At the DFT-r2SCAN level, O3-NaRuO$_2$ (-4.5% uniaxial strain along [0001]) shows a net spin moment of 0.25 Bohr magnetons per atom.
At the DFT-PBEsol level, SbCrO$_3$ [P4mm, tetragonal] (at 6 GPa) shows a net spin moment of 0.59 Bohr magnetons per atom.
According to DFT-PBEsol, VPtTe$_4$ [P2/m, monoclinic] (-1.2% biaxial strain in the (001) plane) has a net spin moment of 0.27 Bohr magnetons per atom.
According to DFT-PBEsol, MgCoGeO$_4$ [Imma, orthorhombic] has a net spin moment of 0.00 Bohr magnetons per atom.
According to DFT-PBEsol, CoAg [P$\bar{6}$m2, hexagonal] (-1.2% uniaxial strain along [11-20]) has a net spin moment of 0.84 Bohr magnetons per atom.
According to DFT-r2SCAN, AgNiTaO$_4$ [P4$_3$22, tetragonal] has a net spin moment of 0.00 Bohr magnetons per atom.
According to DFT-PBE, RuCoSn$_2$ [P2$_1$, monoclinic] has a net spin moment of 0.26 Bohr magnetons per atom.
According to WC, MnNiP [P$\bar{6}$2m, hexagonal] has a net spin moment of 0.77 Bohr magnetons per atom.
At the DFT-PBE level, Co4MgGe [P-6m2] (at 5 GPa) (remark: doubtful) shows a net spin moment of 0.56 Bohr magnetons per atom.
At the DFT-PBEsol level, V$_2$O$_5$ [I4/mmm, tetragonal] (on the lattice of Ta2O5) shows a net spin moment of 0.00 Bohr magnetons per atom.
According to DFT-PBEsol, CdMnTe$_2$ [I$\bar{4}$2d, tetragonal] (remark: not the ground state) has a net spin moment of 1.25 Bohr magnetons per atom.
According to DFT-PBEsol, Fe$_2$SSe [P2$_1$/m, monoclinic] (-3% uniaxial strain along [100], other dimensions held) has a net spin moment of 0.01 Bohr magnetons per atom.
According to DFT (LDA), Co2NiCu2 [R3m] has a net spin moment of 0.71 Bohr magnetons per atom.
At the DFT (LDA) level, TiWCo$_3$Ni$_3$ [Pmm2, orthorhombic] (on the lattice of TiWRu3Ni3) shows a net spin moment of 0.07 Bohr magnetons per atom.
At the DFT (LDA) level, beta-TiBr3 [P63/mcm] (+1.2% biaxial strain in the (0001) plane) shows a net spin moment of 0.04 Bohr magnetons per atom.
At the PBEsol+U level, SrPbRu2O6 [Fm-3m] (on the lattice of SrCaRu2O6) (remark: doubtful) shows a net spin moment of 0.35 Bohr magnetons per atom.